Simulation summary

At the DFT (r2SCAN) level, tetragonal CaZnP2 (P4/mmm, #123) shows a V/N of 20.8 A^3/atom.

According to r2SCAN+rVV10, tetragonal La4SiTe3 (I4/mmm, #139) has an E_f of -1.62 eV atom⁻¹.

At the DFT (r2SCAN) level, orthorhombic ZnSe2S (Ama2, #40) shows an ion-clamped dielectric constant of 7.27, a lowest zone-centre optical mode frequency of 28 cm^-1, a highest phonon frequency at Γ with the non-analytical term correction of 345 cm^-1 and a reciprocal effective permittivity for polarons (1/ε∞ − 1/ε0) of 0.0324.

According to a learned potential, on a structure that the potential relaxed and DFT didn't, tetragonal Pt4CdInSi (P4/mmm, #123) has a MLIP-relaxed volume (no DFT relaxation) of 16.01 A^3/atom, a ΔEf with both energy and relaxation from an ML potential instead of DFT of -0.498 eV atom⁻¹ and a machine-learned force field energy above the hull of competing phases (MLFF-optimised geometry, not optimised by DFT) of 49 meV/atom.

According to DFT (r2SCAN), Ba2La2Sb3 (I213) has a maximum atomic magnetic moment μ_max of 0.21 μB, a volume magnetization μ0M of 0.04 T, an abs(P(EF)) of 81 % and an E(lowest non-FM order) − E(FM) of 17 meV per magnetic atom.

According to r2SCAN+D4, for the best-conducting or the mean polarisation, orthorhombic CdI3 (Pmmn, #59) has a lowest plasmon energy (best-conducting or mean polarization) of 2.17 eV.

According to r2SCAN+rVV10, trigonal Zr2BCl2 (P-3m1, #164) has a mass density of 4.56 g/cm^3, an E_compound − E_competing phases of -69 meV/atom, a cohesive energy per atom of 5.84 eV atom⁻¹ and a total density of states (TDOS) at EF of 0.22 per eV per atom.

According to r2SCAN+U, Li3CuMnO5 (C2/m) has a maximum atomic magnetic moment μ_max of 2.59 μB, a volume magnetization μ0M of 0.00 T and an E(lowest non-FM order) − E(FM) of -8 meV per magnetic atom.

At the DFT (r2SCAN) level, filled skutterudite CeOs4P12 shows a bulk modulus of 188 GPa. In experiments on it, the bulk modulus is 150 GPa (filled skutterudite, LaFe4P12 type, x-ray diffraction).

At the DFT (r2SCAN) level, langasite-type strontium gallium germanate shows a net magnetic moment μ of 0.00 μ_B/atom.

According to r2SCAN+rVV10, monoclinic PdICl (P21/c, #14) has an E_f of -0.48 eV atom⁻¹.

At the a constant relaxation time in r2SCAN with spin-orbit coupling level, hexagonal NiHfS2 (P63mc, #186) (temperature: 600) shows a thermopower of the undoped material at 600 K of 59 uV/K.

According to r2SCAN+rVV10, rhombohedral SrAs (R-3m, #166) (remark: the magnetic order is undecided) has a maximum atomic magnetic moment μ_max of 0.21 μB, a volume magnetization μ0M of 0.01 T, an abs(P(EF)) of 59 % and an E(lowest non-FM order) − E(FM) of 2 meV per magnetic atom.

At the r2SCAN+D4 level, HfGeTe (P4/nmm) shows a net magnetic moment μ of 0.00 μ_B/atom.

At the an optimally tuned hybrid (PBE-based, with a spin-orbit correction) level, tetragonal Tl2MgSiSe4 (I-42m, #121) shows a calculated Eg,dir − Eg,fund (OT hybrid functional) of 0.04 eV.

At the DFT-PBEsol level, hexagonal LiLa3Bi5 (P63/mcm, #193) shows a V/N of 29.0 A^3/atom.